Q: What does SOGGA give for tetragonal MoAl in P4/nmm?
A: The density of states within about 0.2 eV of the Fermi energy is 0.477 states/eV per atom and the mean magnitude of the group velocity on the Fermi surface is 4.232 10⁵ m/s.

Q: What does HSEsol give for neutral interstitial H in hexagonal Ti6CoGa2 in P-62m (27 atoms/cell)?
A: The density of states within about 0.4 eV of the Fermi energy is 0.750 states/eV per atom.

Task: estimate the optB88-vdW result for Al substituting for Sn (site 4 of 4) in trigonal ordered SnS1.5Se0.25Te0.25 in P3m1 (1/16 substitution) (remark: doubtful: it includes the strain energy of another functional's geometry).
Answer: ΔE_sub -1.39 eV

Task: estimate the DFT-PBEsol result for rhombohedral ordered IrAsTe0.75Se0.25 in R3.
Answer: harmonic average of the effective mass of holes over crystal directions 0.339 mₑ, GH 97.46 GPa, Young's modulus (Voigt–Reuss–Hill average) 243.4 GPa, highest Gamma-point phonon wavenumber of the calculated cell 257.0 cm⁻¹, median photon energy of the optical transitions 3.392 eV and excess enthalpy over a mechanical mixture of P213 IrAsTe and P213 IrAsSe 18.95 meV atom⁻¹

Q: What does r2SCAN+D3(BJ) give for an isolated sheet of 4H-AgI in P63mc (4-layer)?
A: The E_vac − E_CBM is 3.88 eV.

Task: estimate the PET-OMat-S (machine-learned potential) result for InGaAl8N10 in P4/m.
Answer: ΔEf -0.92 eV/atom

Q: What does mBEEF give for the (001) surface plane of monoclinic Na2Cu2ZrS4 in C2/m (13.0 Å thin film)?
A: The valence band maximum below the vacuum level is 2.96 eV.

Task: estimate the DFT-HSE06 result for Br substituting for Te in tetragonal PbTe2 in I4/mcm (1/16 substitution).
Answer: density of states within about 0.4 eV of the Fermi energy 0.158 states/eV per atom

Q: What does r2SCAN0 give for a neutral Se-on-S antisite (site 3 of 3) in WMo3S3Se5 in P1 (24-atom cell)?
A: The theoretical largest eigenvalue gap in the neighborhood of the Fermi level is 2.283 eV and the theoretical electronic gap between occupied and empty levels is 2.283 eV.

Q: What does DFT-HSE06 give for tetragonal LiIn2BiSe2 in I-4m2?
A: The atomic volume is 30.0 A^3/atom.

Q: What does HSE12s give for gamma-TiAl in P4/mmm?
A: The density of states within about 0.4 eV of the Fermi energy is 0.579 states/eV per atom.

Q: What does r2SCAN+D3(BJ) give for the (001) surface plane of tetragonal Na4UO5 in I4/m (9.2 Å thin film)?
A: The valence band maximum below the vacuum level is 4.20 eV.